Simulation summary

Crystal & Space group & Functional & Remark & E_f [eV per atom] \\
\hline
Co2NiCu & I4/mmm & SCAN & - & 0.08 \\
Sc3In2N5 & I4/mmm, no. 139 & LDA & doubtful: it includes the strain energy of another functional's geometry & -1.54 \\
BiSb2S3 & P3m1, no. 156 & revPBE+D3(BJ) & doubtful: it includes the strain energy of another functional's geometry & -0.38 \\
W3ZrSe8 & P-6m2 & PBE+D3(BJ) & - & -0.66 \\